Simulation summary

tetragonal SrNbNO2 (I4cm)
functional: hybrid DFT (HSE06)
enthalpy of formation: -2.4 eV per atom